We ran RPBE ΔSCF on r²SCAN+rVV10 geometries on a C atom (bonded to O and 2 C) of intact adsorbed acetylacetone (enol) on bare TiN(100) (coverage 0.86 per nm²) (remark: not checked against measurements) and found that its core-level C 1s binding-energy shift (relative to C bonded to O and 2 C in gaseous Hacac, 1.25, 1.43 and 1.50 Å from its heavy neighbours, after adding the adsorbate-free surface's work function) is -4.12 eV.
When tantalum replacing silicon in beta-N₄Si₃ (charge 0, spin 1/2, about Cs symmetry, nucleus: Si with 4 N at 1.69 to 1.77 Å, 2.97 Å from the atom with the most spin) is calculated with DD-PBE0 on HSE06 geometries (remark: the isotropic part lacks core polarization), the isotropic ²⁹Si hyperfine parameter A_iso is -44.4 MHz and the ²⁹Si anisotropic HFCC A_aniso (A∥ = A_iso + 2A_aniso) is -1.33 MHz.
We ran DFT (LDA) on Co at the Σ7 (321)[-111] symmetric tilt grain boundary in fcc Rh (substituting for Rh, 3.7 solute atoms per nm²) and found that its magnetic moment at the Co solute site is 1.22 μB.
We ran r²SCAN with spin–orbit coupling + Boltzmann transport on Heusler Ag₂InLi (remark: the same calculation in r2SCAN missed its lab check) and found that its EMFP at 295 K (ρλ product / phonon-limited resistivity) is 12.7 nm and its current-weighted electron mean free path at 295 K is 13.3 nm.